Calculated properties

At the HSE level, a Mo_In center in zincblende indium phosphide (#216) (μ_tot(q = +1) = 2 μB, μ_tot(q = 0) = 1 μB) (remark: such energies were too low in their lab check) shows a photon energy of vertical emission on electron capture at charge +1, if radiative of 0.21 eV, a vertical photoionisation energy for electron release from charge state 0 of 0.40 eV, a vertical emission energy for radiative capture of a hole by the defect in charge state 0 of 0.95 eV and a vertical excitation energy from the VBM to the defect level, initial charge state +1 of 1.14 eV.
According to DD-r2SCAN, La_Hf-Zr_Hf in monoclinic hafnia (μ_tot(q = +1) = 2 μB, μ_tot(q = 0) = 1 μB) (remark: such values missed their lab check) has a photon energy of vertical emission on electron capture at charge +1, if radiative of 4.37 eV.
According to r²SCAN, Ge_Al-V_O in sapphire (aluminum oxide) (μ_tot(q = +2) = 1 μB, μ_tot(q = +1) = 0 μB) (remark: one charge is never the lowest (negative U); such energies were too low in their lab check) has a photon energy of vertical emission on electron capture at charge +2, if radiative of 3.95 eV and a vertical excitation energy from the VBM to the defect level, initial charge state +2 of 3.20 eV.
At the HSE level, V_Ge-H_i in zincblende SiGe (#216) (ordered-alloy cell, N↑ − N↓ equivalent to 1 μB with defect charge 0 and 0 μB with defect charge -1) (remark: the same atoms are lower as another defect; the spin is unsure; such energies were too low in their lab check) shows a photon energy of vertical emission on electron capture at charge 0, if radiative of 0.29 eV and a vertical excitation energy from the VBM to the defect level, initial charge state 0 of 0.80 eV.
At the HISS level, Ge_Al-V_N in 2H-aluminum nitride (total spin moment of 1 μB in the -1 charge state and 0 μB in the -2 charge state, with a metastable structure in the -1 charge state) (remark: one charge is never the lowest (negative U); such values missed their lab check) shows a photon energy of vertical emission on electron capture at charge -1, if radiative of 0.87 eV, a vertical photoionisation energy for electron release from charge state -2 of 3.02 eV, a vertical emission energy for radiative capture of a hole by the defect in charge state -2 of 3.59 eV and a vertical excitation energy from the VBM to the defect level, initial charge state -1 of 5.74 eV.
At the HSE level, Au on Si's site next to Ge on Si's site in diamond cubic Si (Fd-3m) (net spin 3 μB at charge 0 and 2 μB at charge -1, in a metastable form at charge -1) (remark: the spin is unsure; the pair isn't bound at some charges; such energies were too low in their lab check) shows a photon energy of vertical emission on electron capture at charge 0, if radiative of 0.24 eV, a vertical photoionisation energy for electron release from charge state -1 of 0.55 eV, a vertical emission energy for radiative capture of a hole by the defect in charge state -1 of 0.59 eV and a vertical excitation energy from the VBM to the defect level, initial charge state 0 of 0.90 eV.
According to r²SCAN, a Nb_C center in cubic diamond (carbon) (μ_tot(q = +1) = 0 μB, μ_tot(q = 0) = 1 μB) (remark: such energies were too low in their lab check) has a photon energy of vertical emission on electron capture at charge +1, if radiative of 1.64 eV, a vertical photoionisation energy for electron release from charge state 0 of 2.91 eV, a vertical emission energy for radiative capture of a hole by the defect in charge state 0 of 1.45 eV and a vertical excitation energy from the VBM to the defect level, initial charge state +1 of 2.72 eV.
At the HISS level, a S_O center in HZO (HfZrO4) (#7) (O site, CN = 2 Hf + 2 Zr, ⟨d⟩ = 2.19 Å, M = 0 μB (q = +4) and 1 μB (q = +3), metastable geometry for q = +3) (remark: it has rearranged away from the named sites; one charge is never the lowest (negative U); an unsure charge correction; such values missed their lab check) shows a photon energy of vertical emission on electron capture at charge +4, if radiative of 0.72 eV and a vertical photoionisation energy for electron release from charge state +3 of 6.14 eV.